compound, case, functional, remark, result
reaction of NH2OH with SiH(SiH3)3 in water to give SiH(ONH2)(SiH3)2 and SiH4, "un-ionized molecules at 1 M in pure water, without explicit solvation", ωB97M-V/C-PCM//B3LYP-D4, checked against only a few measurements, free-energy change ΔG from reactants to products at 25 °C -54.7 kJ/mol
loss of one H⁺ and 2 H2O from [Zn(C2H7NO)(H2O)4]²⁺ to give [Zn(C2H7NO)(OH)(H2O)]⁺ in aqueous solution, "ligand, in any protonation state: ethanolamine", ωB97M-V/SMD//B3LYP-D4 with 12 explicit outer waters plus a DLPNO-CCSD(T) correction found without them, the same calculation in ωB97M-V/SMD missed its lab check; the method's mean absolute error on like measurements is 1.9 log units, ionisation constant pKa at 25 °C 9.3
α-cristobalite SiO2(101) with single silanols (one OH per surface Si) at 4.9 per nm², "reaction Hf-O-H* + ZnEt2 → Hf-O-ZnEt* + C2H6 (next cycle's ligand exchange; following O-H* + HfCl4 → O-HfCl3* + HCl and then O-HfCl3* + H2O → O-HfCl2(OH)* + HCl and then O-HfCl2(OH)* + H2O → O-HfCl(OH)2* + HCl and then O-HfCl(OH)2* + H2O → O-Hf(OH)3* + HCl; the grafted Hf is bonded to one O and one OH of the surface), lateral cell area of 1.63 nm²", ωB97M-V//r2SCAN+rVV10, not checked against measurements, "precursor-state adsorption energy before reaction (negative = bound) -0.79 eV; reaction energy from separated reactants to separated products -1.26 eV; ΔE_rxn from the separated reactants to the separated products, at the most favourable site found -1.34 eV; pre-desorption reaction energy, from separated reactants to adsorbed products -1.55 eV; ΔE_des of the gaseous product 0.30 eV"
protonolysis reaction RhCl(CO)2 + CH3CH(CH3)OH → Rh(CH3CH(CH3)O)(CO)2 + HCl in the gas phase, -, r2SCAN-D4//ωB97X-D3(BJ), the same calculation in ωB97M-V missed its lab check on activation energies; the saddle lies below the separated products, enthalpy barrier at 298 K with respect to the free reactants on the singlet potential energy surface 12.1 kJ/mol
gaseous GaMe(AsH3), name: (arsine)(methyl)gallium, ωB97M-V//ωB97X-D3(BJ), -, C(2p) character of the hole left by vertical ionisation 31 %; Ga(4s) character of the hole left by vertical ionisation 31 %; Ga(4p) character of the hole left by vertical ionisation 26 %; H(1s) character of the hole left by vertical ionisation 4 %; portion of the vertically ionised orbital falling outside the shells occupied in the free atoms 5 %; hole-orbital RMS radius (vertical ionisation) 1.9 angstrom
appearance of F⁺ from gaseous SnF2Cl2 under electron impact (co-products: SnFCl2 + 2 e⁻), -, PBE0-D3(BJ)//ωB97X-D3(BJ), not checked against measurements, thermodynamic threshold energy at 0 K 21.85 eV
dissociation of adsorbed SiBrCH3 into SiCH3* and Br* on Si-terminated C54 TiSi2(111), -, harmonic transition-state theory on rev-vdW-DF2, this method missed its lab check on barriers, log10 kf(200 °C) in s⁻¹ 9.0; log10 kf(300 °C) in s⁻¹ 9.7; log10 kf(400 °C) in s⁻¹ 10.2; log10 of the reverse reaction rate per site in s⁻¹ at unit coverages and 300 °C 9.2
decomposition of surface-bound CH2CHCHCH2O to surface-bound CH2CHCCH2O and hydrogen adatom on Ru(10-15), -, optB88-vdW//rev-vdW-DF2, the same calculation in rev-vdW-DF2 missed its lab check, activation energy from the adsorbed reactant 0.78 eV